W(110) (bare) against a-Si3N4 terminated by NH2 at 4.3 per nm² and NH at 4.3 per nm², initial uptake of Mo(CO)6 after the inhibitor trichloro(propyl)silane (100 Pa; a layer with a one-molecule gap in each cell wherever it stays), at 10 Pa precursor
functional: transition-state theory on optB88-vdW//r²SCAN+rVV10 (no better than guessing on published processes)
remark: r2SCAN+rVV10 missed its lab check on sticking probabilities; first steps on ideal surfaces, not a film's selectivity; one patch of a glass that a learned potential made; the slab has a lower form; this approach missed its lab check on selectivity; uptake on Si3N4 may be too low; uptake on W(110) is rough
log10 of the uptake rate ratio of W(110) to Si3N4 at 150 °C: 19.8
log10 of the uptake rate ratio of W(110) to Si3N4 at 250 °C: 16.8